* CdPb$_4$S$_5$ [I4/mmm, No. 139], uniaxial strain ∥ [100]: +2%, transverse dimensions constant: PBEsol hole effective mass m$_h$* harmonically averaged over directions 0.219 m_e, strain energy per atom 2.620 meV atom⁻¹, uniaxial normal stress (compression negative) 1.788 GPa
* HgRb$_2$Se$_4$Sn [I$\bar{4}$2m, No. 121], constrained to the K$_2$HgSnSe$_4$ lattice: LDA hole effective mass m$_h$* harmonically averaged over directions 0.534 m_e
* CdMgS$_3$Zn [P6$_3$mc, No. 186]: GLLB-SC hole effective mass m$_h$* harmonically averaged over directions 0.737 m_e
* Cs$_2$Li$_4$O$_6$W [P$\bar{3}$m1, No. 164]: r2SCAN hole effective mass m$_h$* harmonically averaged over directions 2.070 m_e
* AsCl$_2$F [Cm, No. 8], at 4 GPa: rev-vdW-DF2 hole effective mass m$_h$* harmonically averaged over directions 1.239 m_e
* BiNaO$_6$Sn$_2$ [Cmm2, No. 35]: PBEsol (remark: doubtful) hole effective mass m$_h$* harmonically averaged over directions 1.749 m_e
* double perovskite La$_2$LiO$_6$Ta, at 3 GPa: r2SCAN (remark: doubtful) hole effective mass m$_h$* harmonically averaged over directions 1.494 m_e
* K2MgPbI6 [Fm-3m]: HSE06 (remark: doubtful) hole effective mass m$_h$* harmonically averaged over directions 0.905 m_e
* Br$_7$K$_3$Si [P4/mbm, No. 127]: LDA (remark: doubtful) hole effective mass m$_h$* harmonically averaged over directions 1.157 m_e
* Al$_3$InO$_6$ [C2/m, No. 12]: TPSS (remark: doubtful) hole effective mass m$_h$* harmonically averaged over directions 1.399 m_e
* Cs4Pd2Te3Se [Cmc21], Cm order with 50% unlike pairs: r2SCAN hole effective mass m$_h$* harmonically averaged over directions 2.107 m_e, ΔE relative to the Pm configuration 2.314 meV atom⁻¹
* C$_5$H$_5$BrClN [Pca2$_1$, No. 29], at 1 GPa: r2SCAN (remark: doubtful) hole effective mass m$_h$* harmonically averaged over directions 3.653 m_e